{"compound": "Ru(0001)/amorphous HfO2/Ru(0001) stack", "system": "O atom (bonded to 2 Hf at 1.96 to 2.03 Å with an angle of 112°; 4.9 Å into the amorphous HfO2 from the electrode's outer plane) in a stack", "method": "r2SCAN ΔSCF", "remark": "atoms' shifts narrowly missed their lab check; one small model of the interface; the stack has a lower, rebuilt form; the shift's zero is unsure by a few tenths of an eV", "core-level O 1s binding-energy shift (relative to the mean line 3 to 5.5 Å from the metal in the amorphous HfO2) [eV]": -0.92}
{"compound": "low-density a-InGaZnO4 model with ρ = 4.75 g·cm⁻³", "system": "O atom (neighbours Ga at 1.91 Å (which has 4 O), In at 2.05 Å (5 O), In at 2.25 Å (5 O), In at 2.65 Å (6 O)), quenched structure 2, no defects", "method": "r2SCAN ΔSCF", "remark": "not checked against measurements; a learned potential made the glass", "core-level O 1s binding-energy shift (relative to its element's mean in the defect-free film) [eV]": -0.05}
{"compound": "HfO2/SiO2 bilayer on (001) silicon", "system": "O atom (bonded to 1 Si at 1.64 Å and 1 As at 1.83 Å with an angle of 147°; bonded to the added As; at the Si/SiO2 interface at the channel's upper face) at a Si dangling bond (backed by two Si and one O) with As in place of the Si (charge 0; 0.5 Å into the Si from the Si/SiO2 interface at the channel's upper face) in a stack", "method": "r2SCAN ΔSCF on HSE06 geometries", "remark": "atoms' shifts narrowly missed their lab check; one small model of the interface", "core-level O 1s binding-energy shift (relative to the same atom without the defect) [eV]": -0.54}
{"compound": "nitrided SiO2 on (001) silicon", "system": "O atom (bonded to 2 Si at 1.60 to 1.68 Å with an angle of 153°; 2.5 Å from the defect's centre; 0.3 Å into the amorphous SiO2 from the interface) at a regular Si-Si bond with added H (charge -1; 1.2 Å into the Si from the interface) in a stack", "method": "PBEsol ΔSCF on HSE06 geometries", "remark": "atoms' shifts narrowly missed their lab check; one small model of the interface; atoms move off their sites", "core-level O 1s binding-energy shift (relative to the same atom without the defect) [eV]": -0.62, "initial-state part of the O 1s shift (relative to the same atom without the defect) [eV]": -0.60, "final-state (screening) part of the O 1s shift (relative to the same atom without the defect) [eV]": -0.02}